Task: estimate the PBE result for the Zr2CO (110) surface [P4/mmm] (6.9 Å film).
Answer: density of states within about 0.2 eV of the Fermi energy 0.388 states/eV per atom